Ta_Ru substitutional defect in amorphous Ru46W28N26, site-averaged; RPBE on r2SCAN geometries (remark: not checked against measurements; a learned potential made the glass; only 2 sites gave a value; sites were chosen for an easy hop of the host's atom); energy barrier for hopping into an adjacent Ru vacancy 0.80 eV